- otherwise H-saturated Si(110) surface, band of the Si-H stretch of SiH bonded to three Si (the higher in wavenumber of 2 such; one mode per cell) at the reacting site after the step H2O(g) → OH* + H* (at two bonded surface atoms (bare Si and bare Si)), 1.3 nm² per periodic cell: rev-vdW-DF2 (remark: the product may have lower forms) vibrational frequency in the harmonic approximation 2069 cm-1
- a-In-Zn-O (cation ratio In:Zn = 1:3), In atom (with a share of the trapped electrons; neighbours O at 2.10, 2.13, 2.26, 2.36 and 2.36 Å; nearest metal Zn at 3.00 Å; 2.18 Å from the defect) at an O vacancy (charge 0; the missing O was bonded to 2 In and 2 Zn; nearest metals Zn at 1.8 Å, In at 2.2 Å, In at 2.2 Å, Zn at 2.4 Å and Zn at 3.1 Å): HSE06 ΔSCF on r2SCAN geometries (remark: not checked against measurements; a learned potential made the glass; it may ionize in a larger cell) In 3d core-level binding energy shift relative to the In average in the defect-free film 0.03 eV